formula	symmetry	system	method	result
BaSrAs6	Cm	(110) facet, As termination above 2 As, As and Sr and, on the other side, Ba termination above As	r²SCAN+rVV10	mean E_surf 0.75 J/m²; isotropic part of the mean tensile surface stress 0.8 N/m
Cu2InAlSe4	I-4	(102) facet, Se termination above Cu2InAlSe2	r2SCAN	mean E_surf 0.49 J/m²; energy of filled surface states above the top of the valence band 0.17 eV; isotropic part of the mean tensile surface stress 0.4 N/m
Ag2CdSnSe2S2	Fmm2	(112) surface, ending in Ag2CdSnSe2S2 over Ag2CdSnSe2S2	r²SCAN+rVV10	mean E_surf 0.53 J/m²; isotropic part of the mean tensile surface stress 0.5 N/m
B2 ErAu	-	(111) facet, Er termination above Au and, on the other side, Au termination above Er	r2SCAN	mean E_surf 1.23 J/m²; isotropic part of the mean tensile surface stress 1.5 N/m
Sn4Se3S	Pm	(10-1) facet, Sn termination above Se and S and, on the other side, Se termination above Sn	r²SCAN+rVV10	mean E_surf 0.43 J/m²; isotropic part of the mean tensile surface stress 0.7 N/m
K2Sn2O3	I213	(110) facet, half a plane of K2Sn2 termination above O	r2SCAN	mean E_surf 0.66 J/m²; depth of empty surface states below the conduction band minimum 1.32 eV; isotropic part of the mean tensile surface stress 0.2 N/m
SrPdF4	I4/mcm	(101) facet, F termination above Pd and, on the other side, F termination above Sr	r2SCAN	mean E_surf 0.70 J/m²; depth of empty surface states below the conduction band minimum 0.24 eV; isotropic part of the mean tensile surface stress 0.0 N/m
WRu3	Pmm2	(011) facet, half a plane of Ru termination above W and, on the other side, half a plane of Ru termination above Ru and Ru	r2SCAN	mean E_surf 3.26 J/m²; isotropic part of the mean tensile surface stress 2.6 N/m
Co2CrGa	Fm-3m	(111) surface, ending in half a plane of Co over Cr and, on the other side, ending in half a plane of Co over Ga	r2SCAN	mean E_surf 2.62 J/m²; isotropic part of the mean tensile surface stress 0.2 N/m
MgZnSi2As4	I-4	(101) surface, ending in As over Zn and, on the other side, ending in Mg over As	r2SCAN	mean E_surf 0.96 J/m²; isotropic part of the mean tensile surface stress 2.0 N/m
Y6GaBi2	P-62m	(0001) surface, ending in Y3Ga over Y3Bi2 and, on the other side, ending in Y3Bi2 over Y3Ga	r²SCAN+rVV10	mean E_surf 1.25 J/m²; isotropic part of the mean tensile surface stress 1.2 N/m
Zr8N5	P-4m2	(001) facet, Zr termination above ZrN and, on the other side, Zr termination above N	r2SCAN	mean E_surf 1.75 J/m²; isotropic part of the mean tensile surface stress 2.8 N/m
Nb6Co16Si7	Fm-3m	(111) facet, 3 Si termination above Co and, on the other side, Co termination above 3 Co	r2SCAN	mean E_surf 2.68 J/m²; isotropic part of the mean tensile surface stress 2.0 N/m
Hf7ZrO16	P1	(10-1) facet, half a plane of O termination above O, O, O and Hf2O and, on the other side, half a plane of O termination above 2 O, O and Zr	r2SCAN	mean E_surf 1.43 J/m²; isotropic part of the mean tensile surface stress 4.3 N/m
MgZrZnGa	Pmmm	(010) facet, MgGa termination above ZrZn and, on the other side, ZrZn termination above MgGa	r2SCAN	mean E_surf 1.58 J/m²; isotropic part of the mean tensile surface stress 1.7 N/m
Sc4PtZn2Ga	R-3m	(0001) facet, half a plane of Zn termination above Sc	r2SCAN	mean E_surf 1.51 J/m²; isotropic part of the mean tensile surface stress 1.9 N/m